Computed values

We ran HSE06//r²SCAN+rVV10 on the removal of one surface atom as H2O(g) on bixbyite-type Y2O3(111) with 3.1 HBr per nm² adsorbed on the clean surface (in-plane supercell area: 1.94 nm2) (remark: not checked against measurements; a rebuilt layer, which a real surface needn't reach; an upper bound) and found that its removal energy (at the easiest site found, with any ligands taken from the surface) is 1.63 eV.
When the aqueous oxidation of the Si-H bond of SiH2(GeH3)-H (a cluster model of SiGe) by H2O2 with NH3 (3 further explicit waters, etchant at 1 mol/L, its parts already together, multistep oxidation) is calculated with LC-ωPBE-D3(BJ)/SMD//B3LYP-D4 (remark: this method missed its lab check; the change with temperature is unreliable), the log10 of the Eyring rate per bond in s⁻¹ (80 °C, 1 mol/L of preassociated etchant) is -8.3.
We ran transition-state theory on HSE06-D3(BJ)//r²SCAN+rVV10 on the ligand transfer F* + CH3COOH → CH3COO* + HF, which hands CH3COO to a top Hf atom (originally bonded to 6 F) on HfF4(100) surface (in-plane supercell area: 1.52 nm2) (remark: r2SCAN+rVV10 missed its lab check on barriers; the products lie above the transition state) and found that its log10 of the rate constant of crossing the barrier in s⁻¹ (from the adsorbed state, 150 °C) is -1.0, its log10 of the rate constant of crossing the barrier in s⁻¹ (from the adsorbed state, 250 °C) is 1.6 and its log10 of the rate constant of crossing the barrier in s⁻¹ (from the adsorbed state, 350 °C) is 3.3.
When a surface Al atom (bonded to F and 3 N; 1.7 Å below the adsorbate-free surface's top heavy atom; one of 2 alike) beside intact adsorbed ZrCl4 on (0001)-oriented AlN with three-quarters of a monolayer of fluorine atoms, referenced to the topmost aluminum layer (adsorbed at a surface density of 1.00 × 10¹⁴ per cm²) is calculated with r²SCAN ΔSCF on r²SCAN+rVV10 geometries (remark: its lab check passed, but had no case like this; the slab has an unscreened polarization field; the slab's own field lowers the top's lines by roughly 0.55 eV against the substrate's; its calibration, in a metal, may not carry over; a bond of the surface opens), the core-level Al 2p3/2 binding energy (from the vacuum level of the adsorbate-free surface, calibrated to one measured line) is 79.73 eV.